Calculated properties

According to HSE06 on r2SCAN geometries, an O atom (bonded to 1 Ga and 3 Zn; 3.98 Å from the defect) at interstitial H (charge -1; as H on metal; nearest metals Zn at 1.7 Å, In at 1.9 Å, Ga at 2.9 Å, In at 3.1 Å and Ga at 3.5 Å) in a-InGaZnO4 (cooling rate 270 K/ps) (remark: such values missed their lab check; a learned potential made the glass; usually not the lowest form at this charge; includes a lasting rearrangement of the glass) has a ¹⁷O quadrupole coupling constant (C_Q) of -3.31 MHz.